Simulation summary

| compound | case | functional | remark | smallest distance between an oxygen atom and any copper atom [Å] | average net Bader charge per O solute atom [e] | avg. Voronoi volume (O solutes) [Å^3] |
|---|---|---|---|---|---|---|
| asymmetric Σ75 grain boundary (3 -4 0)/(2 -11 10) (52.2°) of Cu (fcc) with O at the interface | lowest-energy structure located, 2.09 solutes per nm² | r2SCAN | the solute changed the boundary's structure | 1.93 | -1.10 | 9.9 |